Simulation summary

TiZr2TaSe8 (C2/m), As substituting for Se (site 1 of 4), 1/16 substitution by r2SCAN+D3(BJ) => density of states within about 0.4 eV of the Fermi energy 0.314 states/eV per atom
Ta7Cu6 (R-3m), Zr substituting for Ta (12-fold site), 1/28 substitution by HSE06 hybrid DFT => substitution energy E_sub 0.20 eV
Fe3Pt2Ni5 (P4/mmm), (110) face, 7.3 Å thick layer by SevenNet-0 (machine-learned potential) => surface formation energy 1.76 J m-2
Ca3Pd, thin film exposing the (010) face, ~10 Å thick, outermost Ca replaced by La by DFT (PBEsol) => work function φ 2.69 eV
TaMnPt2 (P4/mmm), Nb substituting for Ta, 1 in 8 by r2SCAN meta-GGA (remark: doubtful: the average over energy may be far from the value at the Fermi level itself, and can even change the other way) => density of states within about 0.4 eV of the Fermi energy 0.395 states/eV per atom, spin polarization near EF -39.35 %
Ag5Cu3 (P4/mmm), Pb substituting for Ag (site 2 of 3), 1/20 substitution by r2SCAN+SOC (remark: doubtful) => density of states within about 0.4 eV of the Fermi energy 0.298 states/eV per atom
PdCuAl2 (Fm-3m), (110) face, 10.6 Å thick layer by r2SCAN+SOC (remark: doubtful) => density of states within about 0.2 eV of the Fermi energy 0.284 states/eV per atom
TiVWMn (F-43m), (110) face, 4.2 Å thick layer by HSE06 hybrid DFT (remark: doubtful: it includes the strain energy of another functional's geometry) => surface formation energy 2.76 J m-2
Sc2Sb2Se3Te3 (Cm) by rVV10 => E_f -0.73 eV atom⁻¹
cubic perovskite SrSiO3, Ba substituting for Sr, 1/8 substitution by HSE06 hybrid DFT => substitution energy E_sub 1.45 eV
ScBiRu2O6 (R3), neutral Ru vacancy (site 1 of 2), supercell size: 30 atoms, reference: pure elements by DFT (PBEsol) => defect formation enthalpy ΔHf -1.19 eV
ordered Mg0.375Cd0.125Zn0.5S (Cm), Sb substituting for Mg (site 2 of 3), 1/6 substitution by DFT-LDA (remark: doubtful) => total spin moment per cell 0.106 μB, largest on-site spin moment 0.056 μB
SrCa5Ag6 (P2/m), neutral Sr-on-Ca antisite (site 2 of 3), 24-atom cell, from the pure elements by r2SCAN+rVV10+SOC (remark: doubtful: it includes the strain energy of another functional's geometry) => defect formation enthalpy ΔHf 0.06 eV
BaV2P2 (I4/mmm), Cr substituting for vanadium, 1/10 substitution by r2SCAN meta-GGA => substitution energy E_sub 0.86 eV
Ca4BiTe2Br (I4/mmm), (100) surface, 12.5 Å film by HISS+SOC => computed energy gap 1.81 eV
CaLaN4 (C2), neutral H interstitial, 24-atom simulation cell by DFT (PBEsol) => density of states within about 0.4 eV of the Fermi energy 0.424 states/eV per atom